Computed values

Compound & Symmetry & Method & Remark & Energy of mixing from NaLiNb2O6 and NaLiTa2O6 in the R3 structure [meV/atom] \\
\hline
ordered Na0.5Li0.5Ta0.5Nb0.5O3 & #146 & DFT-LDA & doubtful: the cell and its end members may not have kept one structure & 1.516 \\